{"formula": "Ru(CO)₄ + CO dissociation channel of the isolated Ru(CO)₅ molecule", "xc": "B2GP-PLYP-D3(BJ)//ωB97X-D3(BJ)", "remark": "not checked against measurements", "bond dissociation energy at 0 K [eV]": 1.43}
{"formula": "splitting of a free C₂HCl₃ molecule into neutral CCl₂CCl and H fragments", "case": "parent molecule: trichloroethylene", "xc": "ωB97M-V//ωB97X-D3(BJ)", "remark": "not checked against measurements", "bond dissociation energy at 0 K [eV]": 4.73}
{"formula": "splitting of a free NHBr₂ molecule into neutral NHBr and Br fragments", "xc": "r2SCAN-D4//ωB97X-D3(BJ)", "remark": "not checked against measurements", "bond dissociation energy at 0 K [eV]": 1.53}
{"formula": "splitting of a free SiClI₂ molecule into neutral SiClI and I fragments", "xc": "PBE0-D3(BJ)//ωB97X-D3(BJ)", "remark": "not checked against measurements", "bond dissociation energy at 0 K [eV]": 1.71}